First-principles data

Q: What does r2SCAN+rVV10 give for C6H8NNaO5 [Ima2]?
A: The electrons per atom (filled shells, H 1s) is 0.5 and the band centre from the valence band top (filled shells, H 1s) is -6.39 eV.